First-principles data

We ran HISS on BeHg3S4 (space group I-42m) (+0.5% biaxial strain in the (001) plane) and found that its lowest ω_opt(Γ) (< 0 if imaginary) is 37.62 cm^-1.
We ran GFN1-xTB (tight binding) on Ag2HgCl2Br2 (space group C2) (+2.25% shear strain between [001] and [010]) and found that its calculated minimum direct band gap is 3.032 eV.
We ran HSE06 on SnTi2Se6 (space group C2/m) and found that its calculated band gap is 0.50 eV.
We ran r2SCAN on Al5P2As3 (space group I-4m2) (-2% biaxial strain in the (110) plane) and found that its (110) out-of-plane strain is 1.876 %.
We ran WC on VCu3 (space group Pm-3m) and found that its electronic DOS in a window of about ±0.2 eV centered on the Fermi energy is 0.679 states/eV per atom, its ⟨vF⟩ is 3.506 10⁵ m/s, its spin polarisation near the Fermi level is -11.01 % and its highest spin moment of any atom is 2.063 μB.
We ran HSE06 on Rb3K3TeS2Se3 (space group R3) (+0.75% uniaxial strain along [1-100]) and found that its calculated band gap is 1.80 eV.
When Cu2Ga2TeS3 (space group C2) is calculated with r2SCAN+rVV10+SOC, the E_form is -0.62 eV per atom.
We ran r2SCAN-L on HfZr2AlC4 (space group Pmmm) and found that its electronic DOS in a window of about ±0.2 eV centered on the Fermi energy is 0.404 states/eV per atom.